crystal & symmetry & method & ΔHf [eV per atom] & measured \\
\hline
MnF₂ & #137 & r2SCAN+U & -2.9 & MnF2 (P42/mnm): formation enthalpy = -189 kcal/mol (298 K) \\
LaNiAl6 & P4/mmm & DFT-r2SCAN & -0.5 & - \\
Bi₃ScSe₆ & #11 & r2SCAN+rVV10 & -0.7 & - \\
V₇S₈ & #5 & DFT-r2SCAN & -1.3 & - \\